Computed values

- a-InGaZnO4 (cooling rate 270 K/ps), Ga atom (neighbours O at 1.91, 1.93, 2.05, 2.10 and 2.12 Å; H at 1.76 Å; nearest metal Ga at 2.99 Å; 1.76 Å from the defect) at an O vacancy with one H 3.6 Å away (charge -1; as H on metal; the missing O was bonded to 2 In and 1 Ga; the metals nearest to the vacant site are Zn at 1.5 Å, In at 1.9 Å, Zn at 2.1 Å, Zn at 2.6 Å and Ga at 3.0 Å): r²SCAN (remark: not checked against measurements; a learned potential made the glass; metals trap two of the electrons, and in HSE06 such forms are almost never as stable as charge +1; includes a lasting rearrangement of the glass; without the cell's charged background, about 0.2 eV higher per unit of positive charge; with the core hole its sign may differ) initial-state Ga 1s binding-energy shift (relative to its element's mean in the defect-free film) 0.19 eV, initial-state Ga 1s binding-energy shift (relative to the same atom without the defect) -0.12 eV
- hafnium [P63/mmc], rhenium on a hafnium site at an I2-type (0001) stacking fault: PBEsol on r2SCAN geometries (remark: not checked against measurements; a lower structure may be missing) segregation energy (on the site nearest the fault plane, negative if bound) -0.017 eV, segregation energy (on the lowest site near the fault, negative if bound) -0.189 eV
- monoclinic hafnium oxide, pair made of a S substitutional on O and a Mg substitutional on Hf (S_O–Mg_Hf), in its lowest form at each charge: HSE06 (remark: its two charges lie on unlike sites or axes; a charge isn't stable at this strain; not checked against measurements) transition level above the valence band top at -1% strain under uniaxial stress along [100] (0/-2) 2.597 eV
- free-standing Hf0.5Zr0.5O2 slab (parent phase: monoclinic P21/c, orientation: (110), cation layers: 8), Hf and Zr in alternate planes, with 1 HCl taken up on each face per 38 Å² cell: r2SCAN+rVV10 (remark: not checked against measurements; sensitive to the arrangement of H) mean bond length of Cl bound to 1 cation (at the face with the higher vacuum level) 2.46 Å, mean Bader charge of Cl bound to 1 cation (at the face with the higher vacuum level) -0.69 e, mean bond length of O bound to 3 cations (at the face with the higher vacuum level) 2.09 Å, mean Bader charge of O bound to 3 cations (at the face with the higher vacuum level) -1.29 e, mean bond length of OH bound to 2 cations (at the face with the higher vacuum level) 2.13 Å, mean Bader charge of OH bound to 2 cations (at the face with the higher vacuum level) -0.68 e
- adsorbed Ag 5-mer on O-modified Mo(110) (2×1 adlayer, θ = 1/2, threefold-coordinated sites), lowest form found, unreacted with the surface: RPBE (remark: the same calculation in r2SCAN+rVV10 missed its lab check; a larger cell may hold a lower, longer shape; rests on an intact structure that is metastable against reacting with the surface; a cluster changed between flat and heaped in this method; the flat form isn't level) energy to split into adsorbed clusters of 3 and 2 atoms -0.07 eV
- amorphous In-Ga-O with In:Ga = 3:1, Ga atom (neighbours O at 1.82, 1.85 and 1.87 Å; H at 1.57 Å; nearest metal In at 3.24 Å; 1.57 Å from the defect) at interstitial H (charge -1; as H on metal; nearest metals Ga at 1.6 Å, In at 2.4 Å, In at 3.1 Å, In at 3.3 Å and Ga at 3.6 Å): LAK on r2SCAN geometries (remark: such values missed their lab check; a learned potential made the glass; usually not the lowest form at this charge; includes a lasting rearrangement of the glass) quadrupole coupling C_Q of ⁷¹Ga -16.4 MHz, field-gradient asymmetry η 0.70
- amorphous mixed oxide of indium, gallium and zinc in the atomic proportions 1:1:2, O atom (neighbours Ga at 1.98 Å (which has 4 O), In at 2.06 Å (6 O), In at 2.09 Å (5 O); 2.55 Å from the defect) at interstitial H (charge -1; as H on metal; nearest metals Zn at 1.6 Å, Ga at 1.7 Å, Ga at 3.5 Å, In at 3.5 Å and In at 3.6 Å): LAK on r2SCAN geometries (remark: such values missed their lab check; a learned potential made the glass; usually not the lowest form at this charge) quadrupole coupling C_Q of ¹⁷O 4.52 MHz, field-gradient asymmetry η 0.22
- bulk solid MgCl2 [R-3m], etch reaction MgCl2(s) + 2 CH3SH(g) → Mg(SCH3)2(g) + 2 HCl(g): rev-vdW-DF2//r2SCAN+rVV10 (remark: only r2SCAN+rVV10 has a lab check's verdict) overall reaction energy per atom removed 4.12 eV
- hydroxylated m-ZrO2(-111) at a bridging OH coverage of 4.5 nm⁻², Si atom (bonded to 3 H and Si) of intact adsorbed Si2H6, coverage 0.75 per nm²: r2SCAN ΔSCF on r2SCAN+rVV10 geometries (remark: its lab check passed, but had no case like this; a bond of the surface opens) core-level Si 2p3/2 binding energy (from the vacuum level of the adsorbate-free surface, calibrated to one measured line) 104.20 eV
- amorphous In-Zn oxide (In:Zn = 5:1), In atom (bonded to 4 O; 2.84 Å from the defect) at an O vacancy (charge +2; the missing O was bonded to 4 In; nearest metals In at 2.3 Å, In at 2.7 Å, In at 2.7 Å, In at 2.8 Å and In at 3.4 Å): r²SCAN (remark: not checked against measurements; a learned potential made the glass; without the cell's charged background, about 0.2 eV higher per unit of positive charge; with the core hole its sign may differ) initial-state In 1s binding-energy shift (relative to its element's mean in the defect-free film) 0.56 eV, initial-state In 1s binding-energy shift (relative to the same atom without the defect) 0.21 eV
- zinc-blende gallium arsenide, pair made of a Si substitutional on Ga and a Cu substitutional on Ga (Si_Ga–Cu_Ga), charge -1, atom: Si with 4 As at 2.37 to 2.41 Å, part of the defect: r²SCAN Bader charge of Si (ground state) 1.14 e
- reaction Ru(EtCp)2* → Ru(EtCp)* + (EtCp)* on Ru(0001) precovered with 7.5 CO per nm², 1.59 nm² cell: harmonic transition-state theory on RPBE//rev-vdW-DF2 (remark: any barrier to entering the layer is left out; DFT didn't follow the whole path; may be too fast, as any rise to the separated fragments isn't counted) log10 of the reaction probability per collision from the gas (300 °C, if the layer doesn't block it) -32.6
- elementary step SiH3Cl* → SiH2Cl* + H* on RuSi(110) (CsCl structure, Ru/Si termination) precovered with 7.2 Cl nm⁻², 0.97 nm² cell: harmonic transition-state theory on RPBE//rev-vdW-DF2 (remark: the surface itself rearranges; the layer rearranges into a higher form than its reference, and a lower one may exist) log10 of the backward rate constant in s⁻¹ (300 °C, per site at unit coverages) 8.9, log10 of the reaction probability per collision from the gas (300 °C, if the layer doesn't block it) -10.4
- amorphous In-Ga-O with In:Ga = 2:1, Ga atom (bonded to 5 O; to 4 O without the defect; 2.50 Å from the defect) at interstitial H (charge -1; as a hydroxyl; nearest metals Ga at 2.5 Å, In at 2.5 Å, In at 2.9 Å, In at 2.9 Å and Ga at 2.9 Å): HSE06 on r2SCAN geometries (remark: such values missed their lab check; a learned potential made the glass; metals trap two of the electrons, and in HSE06 such forms are almost never as stable as charge +1; includes a lasting rearrangement of the glass) quadrupole coupling C_Q of ⁷¹Ga 11.2 MHz
- niobium nitride [P-6m2], Ga substitutional on Nb (Ga_Nb): r²SCAN Bader charge of Ga 1.00 e, magnetic moment of Ga 0 μB, relaxation volume -0.4 Å³, shortest Ga-N distance 2.30 Å, shortest Ga-Nb distance 2.87 Å
- hexagonal La2O3 [P-3m1], Hf on La's site next to Y on La's site, charge 0, spin 1/2, about C1 symmetry, nucleus: La with 7 O at 2.37 to 3.11 Å, 3.62 Å from the atom with the most spin: HSE06 (remark: the isotropic part lacks core polarization) principal ¹³⁹La hyperfine value (smallest in size) 43.9 MHz, principal ¹³⁹La hyperfine value (middle in size) 44.6 MHz, principal ¹³⁹La hyperfine value (largest in size) 67.2 MHz
- amorphous HfO2 on amorphous In3GaZn2O8, model's 4 O atoms bonded to two Hf and one In in the amorphous HfO2 in a stack: PBEsol on HSE06 geometries (remark: atoms' shifts narrowly missed their lab check; one small model of the interface) mean initial-state O 1s binding-energy shift (relative to the mean line inside the amorphous HfO2) -0.12 eV, lowest initial-state O 1s binding-energy shift (relative to the mean line inside the amorphous HfO2) -0.29 eV, highest initial-state O 1s binding-energy shift (relative to the mean line inside the amorphous HfO2) 0.04 eV
- intergranular diffusion of Ge along the Σ5 (210)[001] symmetrical tilt boundary in fcc Ir: PBEsol (remark: the same calculation in r2SCAN missed its lab check) energy of the substitutional Ge above the most stable state of Ge there 0.00 eV, energy of the pair of substitutional Ge and a vacancy on Ir sites above the most stable state of Ge there 1.31 eV, energy of the Ge interstitial or interstitialcy above the most stable state of Ge there 1.11 eV
- amorphous mixed oxide of indium, gallium and zinc in the atomic proportions 5:1:6, In atom (bonded to 5 O at 2.06 to 2.38 Å), defect-free, quenched sample 7: LAK on r2SCAN geometries (remark: such values missed their lab check, which had only other elements; a learned potential made the glass; the sign means little, as η is near 1) quadrupole coupling C_Q of ¹¹⁵In -271 MHz
- α-quartz silica, Tc substitutional on Si (Tc_Si), charge 0, spin 1/2, about C2 symmetry, nucleus: Si with 4 O at 1.61 to 1.62 Å, 3.16 Å from the atom with the most spin, mean of 2 alike: PBEsol on HSE06 geometries (remark: the ground state is unsure) net spin on the atom (in its Voronoi cell) 0.007 electrons
- Si(001)-(2×1):H surface (termination intact outside the sites involved), band of the Ge-Si stretch of SiH3 bonded to Ge (one mode per cell) at the reacting site after the step SiH3Cl(g) → SiH3* + Cl* (at neighbouring atoms of two dimers in one row (bare Ge and bare Ge)), 2.4 nm² cell: r2SCAN+rVV10 (remark: the product may have lower forms) harmonic wavenumber 351 cm-1, harmonic wavenumber with D in place of H 340 cm-1
- cubic indium oxide, Si substitutional on O (Si_O), charge +4, Si relaxed off the site, like an interstitial beside a vacancy: PBEsol distance from Si to In (the 2 nearest In among the neighbors of Si and of its starting site) 2.84 Å, stretching force constant between Si and In (the 2 nearest In among the neighbors of Si and of its starting site) 5.3 eV/Å², distance from Si to In (the 3rd nearest In among the neighbors of Si and of its starting site) 2.86 Å, stretching force constant between Si and In (the 3rd nearest In among the neighbors of Si and of its starting site) 4.8 eV/Å², distance from Si to In (the 4th nearest In among the neighbors of Si and of its starting site) 4.81 Å, stretching force constant between Si and In (the 4th nearest In among the neighbors of Si and of its starting site) -0.2 eV/Å²
- amorphous mixed oxide of indium, gallium and zinc in the atomic proportions 3:2:1, In atom (bonded to 6 O at 2.07 to 2.29 Å) (the higher in coupling of 2 such), defect-free, quenched sample 5: LAK on r2SCAN geometries (remark: such values missed their lab check, which had only other elements; a learned potential made the glass) quadrupole coupling C_Q of ¹¹⁵In -221 MHz
- amorphous mixed oxide of indium, gallium and zinc in the atomic proportions 1:4:1, O atom (bonded to 2 Ga and 1 Zn at 1.82 to 2.08 Å), defect-free, quenched sample 7: r2SCAN with semicore states (remark: such values missed their lab check; a learned potential made the glass) quadrupole coupling C_Q of ¹⁷O 4.70 MHz